Simulation summary

With PET-OMAD-S (machine-learned potential), we obtain for As$_{3}$LaSb$_{2}$ (P$\bar{6}$m2) (-0.75% biaxial strain in the (10-10) plane) an energy relative to the unstrained cell of 0.782 meV/atom and a mean in-plane stress, positive in tension of -0.633 GPa.